DFT results

1. Al2O3-covered Si(001), O atom (bonded to 2 Al at 1.69 to 1.71 Å with an angle of 121°; 3.2 Å from the defect's centre; 2.4 Å into the amorphous Al2O3 from the interface) at a Si dangling bond (backed by two Si and one O) (charge 0; spin moment 1 μB; 0.6 Å into the Si from the interface) in a stack: PBEsol ΔSCF on HSE06 geometries (remark: atoms' shifts narrowly missed their lab check; one small model of the interface; the mean of any spin-split line) core-level shift (CLS) of O 1s from its mean binding energy inside the pristine (defect-free) amorphous Al2O3 -1.22 eV
2. amorphous oxide with a metal composition of In:Ga:Zn = 2:1:2, O atom (of a hydroxyl; neighbours Zn at 1.95 Å (which has 4 O), Zn at 1.99 Å (4 O), Zn at 2.10 Å (4 O); H at 1.023 and 2.28 Å; 1.02 Å from the defect) at two interstitial H from a split H2 (charge 0; as one H on metal and a hydroxyl; the metals nearest to either H are In at 1.9 Å, Zn at 2.4 Å, Zn at 2.4 Å, Zn at 2.5 Å and Zn at 2.5 Å): r2SCAN ΔSCF (remark: a learned potential made the glass) O 1s core-level binding energy shift relative to the O average in the defect-free film 1.37 eV
3. amorphous InGaZnO4 with 6.9 OH groups/nm², O atom (in a molecule with no bond to the surface; bonded to C; one of 2 alike) of intact adsorbed CoCp(CO)2, adsorbed at an areal density of 0.86/nm²: HSE06 ΔSCF on r2SCAN+rVV10 geometries (remark: not checked against measurements; one small patch, and a learned potential made the glass; the surface is metastable, as it has a lower form) core-level O 1s binding-energy shift (relative to O bonded to C in gaseous CoCp(CO)2) -0.37 eV
4. HfO2-covered Si(001), O atom (bonded to 4 Hf at 2.09 to 2.26 Å; 2.5 Å from the defect's centre; 3.9 Å into the amorphous HfO2 from the interface) at an O vacancy (charge 0; 5.3 Å into the amorphous HfO2 from the interface) in a stack: r2SCAN ΔSCF on HSE06 geometries (remark: atoms' shifts narrowly missed their lab check; one small model of the interface) ΔEB(O 1s) relative to the same atom in the defect-free system 0.05 eV
5. cubic yttrium oxide in Ia-3, no. 206, Ni_{Y} defect, charge +1, on the Y site with 6 O at 2.28 Å, atom: O with 1 Ni at 1.99 Å and 3 Y at 2.33 to 2.36 Å, 2.0 Å from the defect: HSE06 ΔSCF on r2SCAN geometries (remark: such values missed their lab check) O 1s core-level shift (CLS) referenced to the ideal bulk crystal 0.23 eV
6. amorphous oxide with a metal composition of In:Ga:Zn = 1:4:1, O atom (of a hydroxyl; neighbours Ga at 1.87 Å (which has 4 O), In at 2.24 Å (6 O), Zn at 2.49 Å (4 O); H at 0.973 Å; 0.97 Å from the defect) at interstitial H (charge +1; as a hydroxyl; nearest metals Ga at 2.3 Å, Ga at 2.6 Å, In at 2.7 Å, Zn at 3.0 Å and Ga at 3.2 Å): HSE06 ΔSCF on r2SCAN geometries (remark: a learned potential made the glass; without the cell's charged background, about 0.2 eV higher per unit of positive charge) O 1s core-level binding energy shift relative to the O average in the defect-free film 2.21 eV
7. amorphous In3GaZn2O8 with an amorphous Al2O3 overlayer, O atom (bonded to 1 Al at 1.73 Å, 1 Zn at 1.94 Å and 1 In at 2.06 Å; 2.8 Å from the defect's centre; 0.2 Å into the amorphous In3GaZn2O8 from the interface) at an O vacancy with added H (charge +1; 0.8 Å into the amorphous In3GaZn2O8 from the interface) in a stack: HSE06 ΔSCF (remark: atoms' shifts narrowly missed their lab check; one small model of the interface) ΔEB(O 1s) relative to the same atom in the defect-free system 0.14 eV
8. a-Al2O3/(-201) β-Ga2O3 heterostructure, O atom (bonded to 3 Al at 1.77 to 1.83 Å; 3.6 Å from the defect's centre; 1.0 Å into the amorphous Al2O3 from the interface) at interstitial H (charge -1; 1.1 Å into the amorphous Al2O3 from the interface) in a stack: r2SCAN ΔSCF on HSE06 geometries (remark: atoms' shifts narrowly missed their lab check; one small model of the interface; the glass has partly ordered) ΔEB(O 1s) relative to the same atom in the defect-free system -0.23 eV
9. amorphous oxide with a metal composition of In:Ga:Zn = 2:1:3, O atom (neighbours Zn at 1.88 Å (which has 3 O), In at 2.07 Å (5 O), In at 2.15 Å (5 O), Zn at 2.22 Å (5 O)), sample 3, generated by quenching, no defect introduced: LAK ΔSCF on r2SCAN geometries (remark: not checked against measurements; a learned potential made the glass) O 1s core-level binding energy shift relative to the O average in the defect-free film 0.21 eV
10. Si(001)/SiO2/ZrO2 stack, O atom (bonded to 2 Si at 1.61 to 1.65 Å with an angle of 148°; 2.2 Å from the defect's centre; 1.1 Å into the amorphous SiO2 from the Si/SiO2 interface at the channel's upper face) at an O vacancy (charge 0; 0.1 Å into the amorphous SiO2 from the Si/SiO2 interface at the channel's upper face) in a stack: PBEsol ΔSCF on HSE06 geometries (remark: atoms' shifts narrowly missed their lab check; one small model of the interface) ΔEB(O 1s) relative to the same atom in the defect-free system -0.08 eV, O 1s initial-state shift referenced to the same atom without the defect 0.12 eV, O 1s ΔBE, final-state part (with defect minus without, same atom) -0.20 eV
11. monoclinic zirconia, Cl_{O}–V_{O}, charge +1, on the O site with 3 Zr at 2.05 to 2.16 Å, atom: O with 4 Zr at 2.06 to 2.31 Å, 4.4 Å from the defect: HSE06 ΔSCF on r2SCAN geometries (remark: such values missed their lab check) O 1s core-level shift relative to the same site in the perfect crystal 0.56 eV, O 1s core-level shift with respect to the site-averaged pristine bulk value 0.81 eV
12. amorphous InGa3Zn2O8 with an amorphous HfO2 overlayer, O atom (bonded to 2 Ga at 1.89 to 1.96 Å, 1 In at 2.14 Å and 1 Zn at 2.22 Å; 3.6 Å from the defect's centre; 2.6 Å into the amorphous InGa3Zn2O8 from the interface) at an O vacancy with 2 N in place of 2 O beside it (charge +6; 0.5 Å into the amorphous InGa3Zn2O8 from the interface) in a stack: HSE06 ΔSCF (remark: atoms' shifts narrowly missed their lab check; one small model of the interface; includes a wider rearrangement of the stack; an unsure alignment; atoms move off their sites; the defect has rebonded away from its first site) ΔEB(O 1s) relative to the same atom in the defect-free system 1.82 eV